Calculated properties

At the r²SCAN+rVV10 level, tetragonal P42/nmc Hf0.5Zr0.5O2 co-doped with Y on 3.12% of cation sites and F on 1.56% of anion sites (zero external stress, random alloy modelled by one Zr16Hf15YO63F SQS) (remark: not checked against measurements) shows a shortest edge of the pseudocubic cell of 5.074 Å, a middle edge of the pseudocubic cell of 5.076 Å and a longest edge of the pseudocubic cell of 5.198 Å. According to r2SCAN, antipolar orthorhombic (Pbca) HfO2 doped with 6.25 cat.% La, charge-compensated by oxygen vacancies on 1.56% of the O sites (in-plane cell vectors of the polar phase's (111) plane scaled by +2% biaxial strain, own orientation of lowest energy, one special quasi-random Hf30La2O63 cell) (remark: not checked against measurements) has a shortest edge of the pseudocubic cell of 5.106 Å, a middle edge of the pseudocubic cell of 5.128 Å and a longest edge of the pseudocubic cell of 5.300 Å.